## Ti$_6$Ge$_2$Sb (P$\bar{6}$2m)
r²SCAN results
free-carrier plasma energy without interband screening: 2.11 eV
smallest principal Drude plasma energy ħω_p: 1.54 eV
lowest volume plasmon energy E$_p$: 17.79 eV
−ε′/ε″ (633 nm): 0.30
α$_s$ (opaque sample): 44 %
VLT (10 nm film): 34 %

## B2 IrYb
r²SCAN results
free-carrier plasma energy without interband screening: 5.46 eV
lowest volume plasmon energy E$_p$: 12.08 eV
−ε′/ε″ (633 nm): 0.69
α$_s$ (opaque sample): 33 %
VLT (10 nm film): 36 %
mean imaginary part of the interband dielectric function from 800 to 2500 nm: 38

## GaRhRuV (P4mm)
r²SCAN results
free-carrier plasma energy without interband screening: 3.24 eV
smallest principal Drude plasma energy ħω_p: 1.82 eV
lowest volume plasmon energy E$_p$: 19.85 eV
α$_s$ (opaque sample): 44 %
VLT (10 nm film): 15 %
hyperbolic window width: 0.00 eV

## Ga$_2$PdLi (Fm$\bar{3}$m)
r²SCAN results
free-carrier plasma energy without interband screening: 7.24 eV
lowest volume plasmon energy E$_p$: 13.66 eV
−ε′/ε″ (633 nm): 0.15
α$_s$ (opaque sample): 32 %
VLT (10 nm film): 24 %
mean imaginary part of the interband dielectric function from 800 to 2500 nm: 19

## TiZr$_5$ (Amm2)
r²SCAN results
free-carrier plasma energy without interband screening: 3.48 eV
smallest principal Drude plasma energy ħω_p: 2.92 eV
lowest volume plasmon energy E$_p$: 9.49 eV
−ε′/ε″ (633 nm): 0.15
α$_s$ (opaque sample): 37 %
VLT (10 nm film): 16 %

## Pt$_8$B$_2$P (C2/m)
r²SCAN results
free-carrier plasma energy without interband screening: 3.94 eV
smallest principal Drude plasma energy ħω_p: 3.46 eV
lowest volume plasmon energy E$_p$: 21.63 eV
α$_s$ (opaque sample): 40 %
VLT (10 nm film): 20 %
hyperbolic window width: 0.00 eV

## CdPd$_2$Dy$_2$ (P4/mbm)
r²SCAN results
free-carrier plasma energy without interband screening: 4.03 eV
smallest principal Drude plasma energy ħω_p: 3.50 eV
lowest volume plasmon energy E$_p$: 11.31 eV
−ε′/ε″ (633 nm): 0.41
α$_s$ (opaque sample): 38 %
VLT (10 nm film): 36 %

## Cu$_2$SF (Imma)
r²SCAN results
free-carrier plasma energy without interband screening: 3.42 eV
smallest principal Drude plasma energy ħω_p: 1.60 eV
lowest volume plasmon energy E$_p$: 2.78 eV
width of the transparent window on the high-energy side of the plasmon: 1.43 eV
−ε′/ε″ (633 nm): 0.65
α$_s$ (opaque sample): 53 %